Calculated properties

1. niobium gold carbide (Nb<sub>2</sub>AuC) (R3m): optPBE-vdW volume 15.2 Å³ per atom
2. intermetallic VCo (Pm-3m): PBEsol+SOC calculated band gap 0.00 eV
3. Bi<sub>2</sub>Ge<sub>2</sub>O<sub>7</sub> (C2/m), at p = 12 GPa: r²SCAN (remark: without LO-TO splitting) highest zone-center phonon 892 cm⁻¹
4. intermetallic CaCdCu (P4/nmm): AM05 (remark: doubtful: it includes the strain energy of another functional's geometry) formation energy -0.10 eV per atom
5. ordered MgGa<sub>1.5</sub>Al<sub>0.5</sub>O<sub>4</sub> (R3m): GGA-PBEsol bulk modulus 180 GPa
6. hexagonal InFeO3 (P63/mmc), at 9 GPa: r²SCAN (remark: not the ground state) change in volume -4.328 %
7. BiCd<sub>2</sub>Ba<sub>4</sub>AsSb<sub>2</sub> (Pm): PET-MAD-S 1.6 (machine-learned potential) shear modulus (Hill average) 12.02 GPa, Young's modulus (Hill average) 31.76 GPa, Poisson's ratio (Hill average) 0.321, longitudinal speed of sound in a polycrystal 2.786 km/s, transverse speed of sound in a polycrystal 1.431 km/s, elastic Debye temperature 143.4 K
8. magnesium cadmium zinc oxide (MgCd<sub>2</sub>Zn<sub>3</sub>O<sub>6</sub>) (P3m1): GGA-PBEsol bulk modulus 121 GPa
9. intermetallic Pd<sub>3</sub>CuZn<sub>2</sub> (P4/mmm): GGA-PBEsol density of states within about 0.4 eV of the Fermi level 0.277 states/eV per atom
10. BaCaBiF (P4/nmm): HSE lowest optical phonon at the zone centre (negative if imaginary) 38.09 cm⁻¹
11. thallium sodium titanium telluride (Tl<sub>2</sub>Na<sub>2</sub>TiTe<sub>4</sub>) (C222): PET-MAD-S 1.6 (machine-learned potential) (remark: without LO-TO splitting) highest zone-center phonon 281 cm⁻¹
12. La2MnCoSi6 (Amm2): HSE formation energy -0.35 eV per atom
13. magnesium copper indium sulfide (Mg<sub>2</sub>CuInS<sub>4</sub>) (I-42m): DD-r²SCANH calculated smallest direct gap 2.865 eV
14. intermetallic Ag<sub>3</sub>Ga (Pm-3m), +0.8% biaxial strain parallel to (111): GGA-PBEsol volume 16.5 Å³ per atom
15. NiCu2Al (P4/mmm): r²SCAN lattice constant a 3.539 Å, lattice constant c 3.711 Å, density 7.600 g/cm³, mean distance to the nearest neighbour 2.503 Å
16. Si2GeSn (Pmm2): GGA-PBEsol calculated band gap 0.00 eV
17. ordered AlAs<sub>0.2</sub>Sb<sub>0.8</sub> (R3m), shear strain of +2.25% between the [0001] and [11-20] directions: HSE mean distance to the nearest neighbour 2.600 Å, shortest distance from As to its first shell of neighbours 2.471 Å, longest distance from As to its first shell of neighbours 2.588 Å
18. Mg4ZnCdO6 (C2/m): GGA-PBEsol static dielectric constant 16.5
19. MgCd3Zn2Se6 (P3m1), +0.8% biaxial strain in the (11-20) plane: GGA-PBEsol volume 26.0 Å³ per atom
20. Cu<sub>2</sub>CdSiSe<sub>4</sub> (I-42m): r²SCAN volume 22.4 Å³ per atom
21. AlGa<sub>3</sub>In<sub>2</sub>NP<sub>5</sub> (Cm): AM05 (remark: doubtful: it includes the strain energy of another functional's geometry) energy of mixing from In5AlNP5 and Ga5AlNP5 in the Cm structure -8.829 meV/atom
22. intermetallic RhCu<sub>2</sub>Al (P4/mmm): GGA-PBEsol volume 12.4 Å³ per atom
23. KHI2 (C2/c): r²SCAN volume 39.6 Å³ per atom
24. GaAl3N3As (Pm), -0.8% uniaxial strain along [100]: PET-OMat-S (machine-learned potential) (remark: without LO-TO splitting) highest zone-center phonon 719 cm⁻¹
25. Mn<sub>2</sub>AsPSe<sub>8</sub> (P-1): HSEsol calculated band gap 0.00 eV
26. CuGaSe2 (P63/mmc): SevenNet-l3i5 (machine-learned potential) formation energy -0.22 eV per atom; vs measured: CuGaSe2 (I-42d): formation enthalpy = -316.6 kJ/mol
27. zirconium germanide (Zr<sub>2</sub>Ge) (I4/mcm): r²SCAN lattice constant a 6.668 Å, lattice constant c 5.408 Å, density 7.047 g/cm³, mean distance to the nearest neighbour 2.807 Å
28. intermetallic RuAgZnSn (F-43m): r²SCAN formation energy 0.13 eV per atom
29. cobalt nickel magnesium nitride (Co<sub>2</sub>NiMgN) (P4/mmm): r²SCAN volume 10.9 Å³ per atom
30. HfSiC<sub>2</sub> (P3m1): OFR2 volume 13.1 Å³ per atom
31. magnesium lead oxide (MgPb<sub>3</sub>O<sub>4</sub>) (P-43m): HSE volume 19.0 Å³ per atom
32. Al2B4N3P3 (C222), +3% uniaxial strain along [100]: r²SCAN volume 10.4 Å³ per atom